DD-r2SCAN predicts that the point defect Cl_O in m-O₂Zr (in its lowest form at each charge) (remark: not checked against measurements) has a relaxation volume (charge 0) of 4.4 Å³.
transition-state theory on r2SCAN+rVV10 gives the reaction C4H4N* + H* → pyrrole at a full inhibitor layer of pyrrole (bound by pyrrole + OH* → C4H4N* + H2O; 3.3 per nm²) on a-HfO₂ (6.7 OH/nm²) (1.19 nm² cell) (remark: this method missed its lab check on layers' densities and losses; one patch of a glass that a learned potential made) a log10 of the rate constant of desorption of the gaseous product in s⁻¹ (250 °C) of 10.3.
PBEsol predicts that the band of the skeletal bend at N bonded to two C and Hf (mixed with the skeletal bend at Hf bonded to five N; the lower in wavenumber of 2 such; one mode per cell) at the reacting site after the step N-H* + Hf(NEtMe)4 → N-Hf(NEtMe)3* + HNEtMe on NH₂-terminated α-cristobalite SiO₂(101) (4.9 NH₂/nm²) (1.6 nm² cell) (remark: not checked against measurements; one of several forms of this termination; the product may have lower forms; less sure, as it couples to atoms that were held) has an infrared intensity (per cell, field normal to the surface) of 7.9 km/mol.
rev-vdW-DF2//r2SCAN+rVV10 predicts that the reaction O-H* + HfCl4 → O-HfCl3* + HCl at a full inhibitor layer of bis(dimethylamino)dimethylsilane (bound by SiMe2(NMe2)2 + H* → SiC4H12N* + C2H7N; 2.0 per nm²), less one molecule per cell, on β-Si3N4(0001) with 6.0 OH and 6.0 NH per nm² (1.50 nm² cell) (remark: not checked against measurements; the slab has a lower form) has a reaction energy (from the separated reactants to the separated products) of -0.15 eV.